Simulation summary

When oxygen ingress at the (0001) face of ruthenium (oxygen coverage 1.7 nm⁻², from the most favorable site on the surface to the most favorable one at most 2.15 Å beneath it) is calculated with rev-vdW-DF2, the overall barrier (without zero-point energy) is 4.06 eV, the zero-point correction to the barrier is -0.01 eV and the rate prefactor (300 °C) is 5.7e+12 s⁻¹. We ran RPBE//r2SCAN+rVV10 on the reaction O-H* + (O)2Zr(NMe2)2* → (O)3Zr(NMe2)* + HNMe2 (later ligand exchange; following O-H* + Zr(NMe2)4 → O-Zr(NMe2)3* + HNMe2 and then O-H* + O-Zr(NMe2)3* → (O)2Zr(NMe2)2* + HNMe2; the grafted Zr is bonded to two O of the surface) on amorphous SiO$_{2}$ surface bearing 4.1 OH groups per nm² (A = 1.45 nm² per surface cell) (remark: r2SCAN+rVV10 missed its lab check on barriers; may be largely strain; no saddle was found; one patch of a glass that a learned potential made) and found that its overall barrier (largest rise from any state to a later one, desorption included) is 0.28 eV. When near-surface B out-diffusion in Cu(111) (B coverage 2.0 nm⁻², lowest-energy subsurface site (depth ≤ 2.15 Å) → lowest-energy adsorption site) is calculated with r2SCAN+rVV10 on rescaled rev-vdW-DF2 geometries (remark: not checked against measurements), the overall barrier (without zero-point energy) is 0.95 eV. We ran BEEF-vdW on rescaled rev-vdW-DF2 geometries on near-surface N out-diffusion in Rh(111) (5.3 N/nm² adlayer (3 per cell), initial state: weakest-bound atom at its most stable site up to 2.15 Å deep, final state: at its most stable surface site, others adsorbed throughout) (remark: not checked against measurements) and found that its overall barrier (without zero-point energy) is 0.51 eV. When the etch step *WO + *F → WOF(g) (the W is an adatom, and takes F from the terrace) on W(110) with 3.5×10¹⁴ cm⁻² F adsorbed on the terrace (surface area of 1.13 nm² per cell) is calculated with rev-vdW-DF2//r2SCAN+rVV10 (remark: not checked against measurements; a higher saddle may lie on the way; the open-shell product is less sure; the saddle may be that of another motion), the overall barrier (largest rise from any state to a later one, desorption included) is 6.29 eV. When the reaction O-H* + ZrCp(NMe2)3 → O-Zr(C5H5)(NMe2)2* + HNMe2 (first ligand exchange) on amorphous Ta2O5 with 4.7 OH per nm² (1.27 nm² cell) is calculated with rev-vdW-DF2//r2SCAN+rVV10 (remark: r2SCAN+rVV10 missed its lab check on barriers; no saddle was found; one patch of a glass that a learned potential made; the barrier from the intact adsorbed state is unknown), the overall barrier (largest rise from any state to a later one, desorption included) is 0.85 eV. When the reaction O-H* + In(acac)3 → O-In(acac)2* + Hacac (first ligand exchange) on hydroxylated In$_{2}$O$_{3}$ (bixbyite) (111), 3.4 bridging OH/nm^2 (A = 1.78 nm² per surface cell) is calculated with rev-vdW-DF2//r2SCAN+rVV10 (remark: r2SCAN+rVV10 missed its lab check on barriers), the overall barrier (largest rise from any state to a later one, desorption included) is 1.15 eV. We ran rev-vdW-DF2 on B out-diffusion at the stepped Mo(321) surface (1.8 B atoms/nm², from the lowest-energy site at a depth of 2.15–4.3 Å to the lowest-energy site within 2.15 Å below the surface) (remark: not checked against measurements) and found that its overall barrier (without zero-point energy) is 1.25 eV, its zero-point correction to the barrier is -0.04 eV and its rate prefactor (300 °C) is 9e+12 s⁻¹.